Relaxed structures from a DFT study of Mo on S's site beside a vacancy of S in the same plane in free-standing monolayer 2H-MoS2

They can include metastable forms and reference structures, such as a clean host or a free molecule. Learned potentials proposed many of the starting structures, and made any amorphous part.

A slab (Mo37S70, charge -2), relaxed in rev-vdW-DF2:
107
Lattice="19.0201 0 0 -9.5101 16.4719 0 0 0 19" pbc="T T F"
S 0.023 1.803 7.738
S -1.58 4.668 7.735
S 15.731 1.767 7.841
S 3.228 1.801 7.93
S 1.613 4.638 7.914
S 14.207 4.572 7.935
S -3.19 7.392 7.925
S 0.023 7.332 7.988
S -4.768 10.095 8.047
S -1.571 10.102 8.032
S -4.716 15.543 8.029
S 7.928 15.537 7.996
S -7.92 15.55 7.998
S 6.368 1.833 8.065
S 9.516 1.831 8.1
S 12.665 1.829 8.057
S 4.772 4.593 8.054
S 7.923 4.58 8.114
S 11.072 4.572 8.082
S 3.191 7.317 8.091
S 6.335 7.322 8.133
S 9.491 7.32 8.118
S 12.651 7.326 8.051
S 1.602 10.05 8.1
S 4.758 10.056 8.137
S 7.914 10.061 8.132
S 11.08 10.071 8.097
S -6.345 12.819 8.066
S -3.155 12.823 8.065
S 0.02 12.814 8.093
S 3.174 12.794 8.117
S 6.34 12.799 8.108
S 9.502 12.805 8.083
S 4.735 15.528 8.055
S -1.559 15.556 8.083
S 1.59 15.55 8.097
Mo -1.563 2.802 9.194
Mo 1.509 2.759 9.359
Mo -0.071 5.403 9.441
Mo -3.156 5.487 9.357
Mo 3.175 0.001 9.545
Mo 15.882 0.02 9.539
Mo -0.01 0.105 9.487
Mo 14.328 2.774 9.527
Mo -1.598 8.226 9.537
Mo 12.701 0.008 9.637
Mo 4.738 2.749 9.582
Mo 3.149 5.445 9.584
Mo 12.701 5.48 9.595
Mo -4.748 8.236 9.573
Mo 1.568 8.187 9.633
Mo -6.338 10.993 9.64
Mo -3.165 10.983 9.615
Mo 0 10.971 9.644
Mo -4.75 13.736 9.623
Mo -1.577 13.726 9.649
Mo -7.934 13.759 9.615
Mo 7.936 13.76 9.634
Mo -3.164 16.47 9.627
Mo 9.522 0 9.664
Mo 7.926 2.741 9.665
Mo 11.113 2.748 9.653
Mo 6.325 5.478 9.678
Mo 9.515 5.485 9.679
Mo 4.741 8.22 9.695
Mo 7.92 8.233 9.701
Mo 11.098 8.235 9.656
Mo 3.165 10.967 9.69
Mo 6.339 10.986 9.699
Mo 9.51 10.992 9.674
Mo 1.593 13.727 9.672
Mo 4.764 13.734 9.665
S 3.026 1.852 11.037
S 16.156 1.954 11.049
S 14.436 4.584 11.079
S -3.127 7.203 11.057
S -0.092 7.17 11.092
S -7.972 15.682 11.112
S 7.985 15.7 11.129
S 6.292 1.829 11.19
S 9.528 1.833 11.229
S 12.783 1.868 11.163
Mo -0.38 2.472 11.224
S 1.152 4.325 11.166
S 4.685 4.53 11.199
S 7.92 4.561 11.242
S 11.151 4.576 11.215
S 3.11 7.232 11.21
S 9.531 7.316 11.247
S 12.728 7.303 11.173
S -4.736 10.042 11.178
S -1.596 10.012 11.163
S 1.553 10.012 11.219
S 11.115 10.073 11.223
S -6.347 12.846 11.192
S -3.176 12.805 11.197
S -0.004 12.797 11.223
S 3.178 12.817 11.243
S 6.365 12.856 11.235
S 9.519 12.863 11.211
S -4.783 15.581 11.167
S -1.591 15.559 11.215
S 1.612 15.572 11.226
S 4.821 15.614 11.176
S 6.324 7.3 11.261
S 4.743 10.057 11.265
S 7.935 10.078 11.26

A slab (Mo82S160, charge -2), relaxed in r2SCAN+rVV10:
242
Lattice="28.5506 0 0 -14.2753 24.7256 0 0 0 19" pbc="T T F"
S 0.046 1.783 7.687
S -1.587 4.683 7.699
S 25.265 1.769 7.805
S 3.245 1.785 7.899
S 1.599 4.638 7.869
S 23.736 4.575 7.906
S -3.197 7.405 7.895
S 0.019 7.382 7.934
S 22.187 1.83 8.048
S 22.177 7.332 8.036
S -4.774 10.112 8.045
S -1.581 10.136 8.02
S -12.669 23.779 7.959
S -9.467 23.777 8.027
S 9.49 23.784 8.04
S 12.685 23.778 7.95
S 6.376 1.829 8.072
S 19.025 1.826 8.138
S 4.759 4.594 8.055
S 7.929 4.584 8.146
S 20.593 4.57 8.079
S 3.185 7.316 8.08
S 19.013 7.321 8.126
S 1.601 10.082 8.091
S 20.603 10.082 8.109
S -6.351 12.84 8.116
S 0.013 12.849 8.117
S 19.024 12.824 8.147
S -3.171 12.859 8.096
S -7.931 15.574 8.141
S -4.753 15.586 8.135
S -1.575 15.589 8.145
S -9.511 18.309 8.128
S -6.332 18.316 8.139
S 12.681 18.303 8.14
S 15.86 18.304 8.126
S -11.092 21.045 8.072
S -7.905 21.047 8.107
S 11.094 21.047 8.091
S 14.275 21.041 8.062
S -4.736 21.061 8.145
S 7.92 21.051 8.139
S -6.311 23.801 8.112
S 6.331 23.803 8.126
S 9.531 1.833 8.15
S 12.695 1.833 8.182
S 15.86 1.83 8.179
S 11.1 4.58 8.185
S 14.269 4.577 8.189
S 17.436 4.573 8.159
S 6.34 7.325 8.153
S 9.508 7.325 8.191
S 12.679 7.323 8.199
S 15.848 7.321 8.179
S 4.759 10.065 8.16
S 7.923 10.067 8.196
S 11.092 10.067 8.206
S 14.262 10.068 8.193
S 17.433 10.071 8.161
S 3.18 12.823 8.163
S 6.342 12.813 8.195
S 9.508 12.812 8.205
S 12.678 12.813 8.197
S 15.85 12.816 8.176
S 1.597 15.579 8.169
S 4.762 15.566 8.19
S 7.926 15.56 8.196
S 11.094 15.559 8.186
S 14.266 15.56 8.169
S 17.442 15.564 8.153
S -3.158 18.325 8.156
S 0.012 18.325 8.174
S 3.178 18.318 8.186
S 6.342 18.31 8.183
S 9.509 18.306 8.165
S -1.571 21.067 8.172
S 1.593 21.065 8.183
S 4.756 21.059 8.173
S -3.153 23.81 8.163
S 0.008 23.811 8.182
S 3.171 23.808 8.172
Mo -1.536 2.793 9.123
Mo 1.52 2.742 9.3
Mo -3.154 5.497 9.316
Mo -0.004 0.079 9.424
Mo -0.083 5.472 9.371
Mo 25.422 0.022 9.496
Mo 23.869 2.778 9.487
Mo -4.747 8.238 9.544
Mo -1.599 8.244 9.494
Mo -11.103 24.717 9.509
Mo 22.234 0.014 9.623
Mo 4.725 2.739 9.561
Mo 20.649 2.752 9.646
Mo 3.113 5.439 9.565
Mo 22.236 5.483 9.566
Mo 1.556 8.203 9.594
Mo 20.631 8.235 9.643
Mo -6.338 10.988 9.646
Mo -3.171 10.995 9.607
Mo -0.009 10.985 9.631
Mo -12.696 22.004 9.583
Mo -9.514 21.982 9.624
Mo 9.532 21.998 9.647
Mo 12.704 22.01 9.59
Mo -7.934 24.719 9.624
Mo 12.693 -0.001 9.733
Mo 15.871 0.001 9.736
Mo 19.051 0.005 9.703
Mo 7.913 2.738 9.679
Mo 11.097 2.743 9.73
Mo 14.279 2.745 9.741
Mo 17.463 2.746 9.717
Mo 6.306 5.475 9.679
Mo 9.497 5.485 9.731
Mo 12.683 5.489 9.748
Mo 15.867 5.49 9.733
Mo 19.052 5.489 9.68
Mo 4.726 8.212 9.69
Mo 7.908 8.226 9.739
Mo 14.273 8.236 9.747
Mo 17.454 8.236 9.712
Mo 3.154 10.971 9.695
Mo 6.326 10.973 9.742
Mo 15.862 10.986 9.733
Mo 19.039 10.986 9.694
Mo -7.928 13.739 9.691
Mo -4.756 13.742 9.672
Mo -1.586 13.74 9.675
Mo 1.582 13.734 9.706
Mo 4.75 13.728 9.74
Mo 14.273 13.738 9.737
Mo 17.448 13.738 9.715
Mo -9.516 16.49 9.697
Mo -6.342 16.488 9.695
Mo -3.169 16.488 9.702
Mo 0.003 16.487 9.719
Mo 3.173 16.484 9.739
Mo 6.344 16.484 9.747
Mo 9.516 16.489 9.739
Mo 12.688 16.492 9.721
Mo 15.861 16.491 9.705
Mo -11.104 19.244 9.664
Mo -7.928 19.234 9.681
Mo -4.754 19.233 9.704
Mo -1.581 19.234 9.725
Mo 1.592 19.234 9.739
Mo 4.764 19.236 9.738
Mo 7.937 19.241 9.72
Mo 11.109 19.249 9.689
Mo 14.277 19.247 9.665
Mo -6.341 21.978 9.677
Mo -3.167 21.979 9.717
Mo 0.007 21.981 9.737
Mo 3.182 21.983 9.734
Mo 6.357 21.989 9.703
Mo -4.759 24.723 9.698
Mo 11.091 8.233 9.756
Mo 9.504 10.98 9.76
Mo 12.683 10.985 9.755
Mo 7.922 13.731 9.756
Mo 11.097 13.735 9.753
S 3.003 1.841 10.991
S 25.706 1.958 10.972
S 23.979 4.587 11.028
S -3.118 7.208 11.008
S -0.103 7.194 11.043
S 22.338 1.88 11.129
Mo -0.329 2.461 11.138
S 1.203 4.382 11.061
S 22.271 7.299 11.136
S -1.602 10.01 11.129
S -9.566 23.838 11.141
S -12.747 23.933 11.058
S 9.606 23.885 11.137
S 12.762 23.952 11.064
S 6.264 1.825 11.174
S 19.093 1.846 11.244
S 4.652 4.521 11.165
S 20.704 4.583 11.191
S 3.08 7.231 11.172
S 19.079 7.319 11.234
S -4.728 10.027 11.155
S 1.534 10.005 11.192
S 20.654 10.053 11.215
S -6.33 12.802 11.224
S -3.172 12.79 11.207
S -0.018 12.786 11.226
S -7.927 15.57 11.249
S -4.758 15.559 11.246
S -9.525 18.338 11.235
S -6.351 18.321 11.249
S 12.702 18.355 11.247
S 15.862 18.352 11.233
S -11.127 21.117 11.178
S -7.952 21.081 11.216
S 7.97 21.102 11.245
S 11.143 21.131 11.198
S 14.281 21.13 11.17
S -6.378 23.816 11.222
S 6.404 23.845 11.232
S 9.482 1.824 11.258
S 12.683 1.829 11.29
S 15.884 1.835 11.287
S 7.876 4.553 11.251
S 11.082 4.567 11.292
S 14.284 4.575 11.296
S 17.487 4.58 11.265
S 6.288 7.285 11.26
S 9.489 7.306 11.298
S 12.686 7.318 11.306
S 15.882 7.322 11.286
S 4.71 10.031 11.265
S 7.903 10.052 11.303
S 11.094 10.065 11.313
S 14.283 10.07 11.3
S 17.471 10.068 11.268
S 3.145 12.791 11.269
S 6.325 12.805 11.301
S 9.509 12.818 11.312
S 12.692 12.825 11.304
S 15.872 12.825 11.283
S 19.049 12.816 11.255
S -1.592 15.552 11.255
S 1.577 15.555 11.278
S 4.752 15.562 11.298
S 7.932 15.574 11.303
S 11.109 15.585 11.293
S 14.282 15.587 11.276
S 17.453 15.581 11.261
S -3.177 18.312 11.266
S -0.002 18.312 11.284
S 3.177 18.318 11.295
S 6.358 18.33 11.291
S 9.536 18.347 11.271
S -4.772 21.067 11.256
S -1.59 21.063 11.283
S 1.596 21.068 11.293
S 4.784 21.081 11.281
S -3.186 23.81 11.272
S 0.006 23.813 11.292
S 3.201 23.822 11.28
